Crystal & Symmetry & Functional & Enthalpy of formation [eV/atom] \\
\hline
La2NCl3 & Ibam & r2SCANh & -2.59 \\